{"formula": "MnTc3O8(010)", "sg": "C222", "xc": "r2SCAN", "surface energy [J/m2]": 1.01}
{"formula": "MoMn4OsZn2C", "sg": "Pmmm", "case": "(001) surface", "xc": "r2SCAN", "surface energy [J/m2]": 1.67}
{"formula": "Ti4MnGaAl2(210)", "sg": "Pmmm", "xc": "r2SCAN", "surface energy [J/m2]": 1.97}
{"formula": "Rb3UTe4(010)", "sg": "P2/c", "xc": "r2SCAN+rVV10", "surface energy [J/m2]": 0.25}
{"formula": "LaTh2Sb3Te(021)", "sg": "Cc", "xc": "r2SCAN+rVV10", "surface energy [J/m2]": 1.00}
{"formula": "Nb4V3Mn11", "sg": "P-3m1", "case": "(01-12) surface", "xc": "PBEsol", "surface energy [J/m2]": 3.29}
{"formula": "Ca2Fe3IrGe4(-112)", "sg": "P1", "xc": "r2SCAN", "surface energy [J/m2]": 1.06}
{"formula": "Fe9Co4(231)", "sg": "I4/m", "xc": "r2SCAN", "surface energy [J/m2]": 2.68}
{"formula": "Sb2As2Te3", "sg": "R-3m", "case": "(10-17) surface", "xc": "r2SCAN+D4", "surface energy [J/m2]": 0.28}
{"formula": "CoBr2(001)", "sg": "Pna21", "xc": "r2SCAN", "remark": "may be polar", "surface energy [J/m2]": 0.28}
{"formula": "NbV5C3(110)", "sg": "C2/m", "xc": "r2SCAN", "surface energy [J/m2]": 2.97}
{"formula": "Ti4MnIn2Al(001)", "sg": "P4/mmm", "xc": "r2SCAN", "surface energy [J/m2]": 1.75}
{"formula": "LiCaAs(111)", "sg": "Pnma", "xc": "r2SCAN", "surface energy [J/m2]": 0.87}
{"formula": "TaOI2Br(40-3)", "sg": "Cm", "xc": "r2SCAN+rVV10", "surface energy [J/m2]": 0.14}
{"formula": "Sr3C4Te(10-1)", "sg": "C2/m", "xc": "r2SCAN+rVV10", "surface energy [J/m2]": 0.57}
{"formula": "NaInSnO4(001)", "sg": "P4122", "xc": "r2SCAN", "surface energy [J/m2]": 1.01}
{"formula": "PtSO4(110)", "sg": "Im-3m", "xc": "r2SCAN", "surface energy [J/m2]": 0.20}
{"formula": "Nb2WCoB3(010)", "sg": "Cmcm", "xc": "r2SCAN", "surface energy [J/m2]": 3.43}
{"formula": "Mn4GaGe", "sg": "P4/nmm", "case": "(111) surface", "xc": "r2SCAN", "surface energy [J/m2]": 1.43}
{"formula": "BaLaNbVO6(01-18)", "sg": "R-3", "xc": "r2SCAN", "surface energy [J/m2]": 1.30}
{"formula": "Rb3K11(Se3)(PO4)4", "sg": "P1", "case": "(10-1) surface", "xc": "r2SCAN", "surface energy [J/m2]": 0.25}
{"formula": "Zn6In3GaAl2S15(0001)", "sg": "P31m", "xc": "r2SCAN+rVV10", "surface energy [J/m2]": 0.31}
{"formula": "Cs3MnCl5(112)", "sg": "I4/mcm", "xc": "r2SCAN+U+rVV10", "surface energy [J/m2]": 0.27}
{"formula": "TiIn(201)", "sg": "P4/mmm", "xc": "PBEsol", "surface energy [J/m2]": 1.56}
{"formula": "Co3Se4(11-22)", "sg": "P-31m", "xc": "r2SCAN", "surface energy [J/m2]": 0.67}
{"formula": "LiTlBr4(101)", "sg": "I-4", "xc": "r2SCAN+rVV10", "remark": "may be polar", "surface energy [J/m2]": 0.24}
{"formula": "chalcopyrite CuAlS2(101)", "xc": "r2SCAN", "surface energy [J/m2]": 0.63}
{"formula": "Ta3CN(0001)", "sg": "P3m1", "xc": "r2SCAN", "surface energy [J/m2]": 2.26}
{"formula": "CaSn3Se4(310)", "sg": "Pm-3m", "xc": "r2SCAN+rVV10", "surface energy [J/m2]": 0.45}
{"formula": "Ba2ZnTeO6(111)", "sg": "Fm-3m", "xc": "r2SCAN+rVV10", "remark": "may be polar", "surface energy [J/m2]": 1.71}
{"formula": "CoO2H(120)", "sg": "Pbcn", "case": "without spin polarization", "xc": "r2SCAN+rVV10", "remark": "may be polar", "surface energy [J/m2]": 2.02}
{"formula": "MoMn4C2", "sg": "P21", "case": "(210) surface", "xc": "r2SCAN", "surface energy [J/m2]": 2.00}